Simulation summary

According to r²SCAN, Fe2WNb3 (P4/mmm) has a computed band gap of 0.00 eV. According to r²SCAN, Nb4TaN5 (R-3m) (at 3 GPa) has a computed band gap of 0.00 eV. According to r2SCAN+rVV10, Cr8Pt (I4/mmm) (on the lattice of V8Pt) has a computed band gap of 0.00 eV. At the r²SCAN level, TaTiBa2O6 (Fm-3m) (at 1.5 GPa) shows a computed band gap of 0.00 eV. According to evGW0@PBEsol, B8N2AsP3Sb2 (C2) has a computed band gap of 1.84 eV. At the HSE level, Ga7P2As3Sb2 (Cm) shows a computed band gap of 0.93 eV. At the HSE06+D3 level, AsS3F (Pc) (on the lattice of PS3F) shows a computed band gap of 2.59 eV. At the r2SCAN+SOC level, Pb4Ni3Pt2 (P3m1) shows a computed band gap of 0.00 eV. At the r2SCAN+D3(BJ) level, ZrNbI6 (P-31m) (on the lattice of ZrVI6) (remark: doubtful: a missing or small moment may come from starting with too little spin, or none) shows a computed band gap of 0.00 eV. At the v2-sregTM level, AsTe (Fm-3m) (+3.6% shear strain between [001] and [110]) shows a computed band gap of 0.00 eV. At the HSE03 level, Ni3PtFe (Imm2) shows a computed band gap of 0.00 eV. At the WC level, MoTa2Ti (Immm) shows a computed band gap of 0.00 eV. At the LDA level, PdAu5 (P4/mmm) shows a computed band gap of 0.00 eV. According to r2SCAN+rVV10, FeI4 (I-42m) has a computed band gap of 0.00 eV. At the HSE level, TiSnSe4 (P-42c) (at 3 GPa) (remark: doubtful) shows a computed band gap of 0.29 eV. According to GGA-PBEsol, IGZO (R3m) has a computed band gap of 1.15 eV. When InGaZnO4 (phase not stated) is measured, the band gap is 3.4 eV.